Calculated properties

| compound | case | theory | remark | electron-impact total ionization cross section (TICS) at 10 eV [Å²] | electron-impact total ionization cross section (TICS) at 12 eV [Å²] | electron-impact total ionization cross section (TICS) at 15 eV [Å²] | electron-impact total ionization cross section (TICS) at 20 eV [Å²] | electron-impact total ionization cross section (TICS) at 30 eV [Å²] | electron-impact total ionization cross section (TICS) at 50 eV [Å²] |
|---|---|---|---|---|---|---|---|---|---|
| gaseous V(SH)4 | name: tetrakis(sulfanyl)vanadium | binary-encounter-Bethe (BEB) theory on G0W0 levels//ωB97X-D3(BJ) | not checked against measurements | 0.133 | 1.53 | 4.73 | 9.79 | 16.1 | 20.4 |